* wurtzite AlN (space group P63mc), Ca on Al's site next to Ti on Al's site, charge +1, spin 1/2, about C1 symmetry, nucleus: Al with 4 N at 1.85 to 1.90 Å, 1.9 Å from the atom with the most spin, the lower in isotropic coupling's size of 2 such: PBEsol on HSE06 geometries ²⁷Al CQ 4.74 MHz, Voronoi spin population of the atom -0.002 electrons
* α-Al2O3 (space group R-3c), Os on Al's site, charge -2, spin 1/2, about C1 symmetry, nucleus: Al with 6 O at 1.79 to 2.15 Å, 2.59 Å from the atom with the most spin: r2SCAN on HSE06 geometries (remark: this charge is never the stable one) ²⁷Al CQ -3.21 MHz, Voronoi spin population of the atom 0.025 electrons